Computed values

[r²SCAN] NiB4 (R-3m), -2% biaxial strain in the (0001) plane: electronic density of states near the Fermi level (within about 0.2 eV) = 0.147 states/eV per atom, strain energy per atom = 7.837 meV per atom, direction-averaged in-plane stress σip (positive for tension) = -8.721 GPa
[GGA-PBEsol] La3SnO (Pm-3m), +1.6% biaxial strain in the (001) plane, other dimensions held: electronic density of states near the Fermi level (within about 0.2 eV) = 1.007 states/eV per atom, strain energy per atom = 7.144 meV per atom, direction-averaged in-plane stress σip (positive for tension) = 2.737 GPa
[LDA] ZrPdNiGa (F-43m): electronic density of states near the Fermi level (within about 0.2 eV) = 0.735 states/eV per atom, Fermi velocity averaged over the Fermi surface = 3.595 10⁵ m/s
[GGA-PBEsol] Rh2PdSi2 (P4/mbm): electronic density of states near the Fermi level (within about 0.2 eV) = 0.390 states/eV per atom, modulus of rigidity (Hill average) = 78.33 GPa, E_VRH = 211.5 GPa, elastic constant C11 = 328.0 GPa, elastic constant C12 = 215.8 GPa, elastic constant C13 = 156.4 GPa
[SCAN+rVV10] Pb2S3 (R-3m): electronic density of states near the Fermi level (within about 0.2 eV) = 0.472 states/eV per atom
[GGA-PBEsol] Rh3Al5 (P4mm): electronic density of states near the Fermi level (within about 0.2 eV) = 0.472 states/eV per atom, modulus of rigidity (Hill average) = 65.78 GPa, E_VRH = 168.5 GPa, elastic constant C11 = 270.8 GPa, elastic constant C12 = 41.50 GPa, elastic constant C13 = 87.94 GPa
[HSE06] RhPd5 (P4/mmm), -3% biaxial strain in the (100) plane: electronic density of states near the Fermi level (within about 0.2 eV) = 1.009 states/eV per atom, strain energy per atom = 19.75 meV per atom, direction-averaged in-plane stress σip (positive for tension) = -6.228 GPa
[r²SCAN] TiVSi (P4/nmm), +1% uniaxial strain along [100]: electronic density of states near the Fermi level (within about 0.2 eV) = 0.505 states/eV per atom, strain energy per atom = -0.229 meV per atom, applied uniaxial stress (σ > 0 for tension) = -0.436 GPa
[HSE06] Zr2N2Te (P63/mmc), at 5 GPa: electronic density of states near the Fermi level (within about 0.2 eV) = 0.044 states/eV per atom
[HISS] ZrTiMoPd (F-43m), on the lattice of ZrTiMoCu: electronic density of states near the Fermi level (within about 0.2 eV) = 0.319 states/eV per atom, Fermi velocity averaged over the Fermi surface = 4.782 10⁵ m/s
[r²SCAN] SnGeAs2 (I-42d) (remark: doubtful: it relaxed to a cell whose proportions differ from the given one's by over 8%): electronic density of states near the Fermi level (within about 0.2 eV) = 0.264 states/eV per atom, elastic constant C11 = 90.36 GPa, elastic constant C12 = 51.00 GPa, elastic constant C13 = 34.62 GPa, elastic constant C33 = 29.78 GPa, elastic constant C44 = 17.91 GPa
[WC] Cu3In2 (P-3m1): electronic density of states near the Fermi level (within about 0.2 eV) = 0.243 states/eV per atom
[GGA-PBEsol] TaAgCo4 (F-43m): electronic density of states near the Fermi level (within about 0.2 eV) = 1.398 states/eV per atom, spin polarization near the Fermi level = -55.65 %, modulus of rigidity (Hill average) = 101.1 GPa, E_VRH = 263.5 GPa, elastic constant C11 = 345.3 GPa, elastic constant C12 = 162.1 GPa
[LDA] Mo4AlPt3 (Amm2): electronic density of states near the Fermi level (within about 0.2 eV) = 0.632 states/eV per atom
[rev-vdW-DF2] Ca2CdIn (P4/mmm): electronic density of states near the Fermi level (within about 0.2 eV) = 0.559 states/eV per atom, Fermi velocity averaged over the Fermi surface = 5.812 10⁵ m/s
[LDA (VWN)] NbW (Fd-3m): electronic density of states near the Fermi level (within about 0.2 eV) = 0.632 states/eV per atom, Fermi velocity averaged over the Fermi surface = 7.570 10⁵ m/s